Simulation summary

formula	space group	case	method	remark	result
BiSbSeTe2	-	freestanding sheet	DFT-HSE06	-	EA 4.43 eV
HfTiSi2	R-3m	(11-20) surface, 7.6 Å film	DFT-r2SCAN	doubtful: it includes the strain energy of another functional's geometry	surface energy per unit area 1.88 J/m2